Formula, Symmetry, Case, Theory, Surface formation energy [J/m²]
monoclinic Ca3Ni2Ga3 intermetallic, "C2/m, No. 12", "(010) surface, film thickness 4.1 Å", GGA-PBEsol, 0.94